r2SCAN+rVV10 run on monoclinic KH4ClF4 (C2, monoclinic) finished: computed energy band gap = 6.82 eV